Formula & Space group & Method & Result \\
\hline
Sr2Rh6As5 & I4/mmm & r²SCAN & mean Bader basin volume (Sr) 19.0 Å³; mean Bader basin volume (Rh) 17.7 Å³; mean Bader basin volume (As) 20.2 Å³ \\
Ca2Mg2Cu & Cmc21 & r²SCAN & mean Bader basin volume (Ca) 17.4 Å³; mean Bader basin volume (Mg) 24.8 Å³; mean Bader basin volume (Cu) 45.7 Å³ \\
HfPd5Si & P4/mmm & r²SCAN & mean Bader basin volume (Hf) 12.4 Å³; mean Bader basin volume (Pd) 17.2 Å³; mean Bader basin volume (Si) 10.6 Å³ \\
La4YTe5 & I4/mmm & r²SCAN+rVV10 & mean Bader basin volume (La) 24.6 Å³; mean Bader basin volume (Y) 18.3 Å³; mean Bader basin volume (Te) 42.2 Å³ \\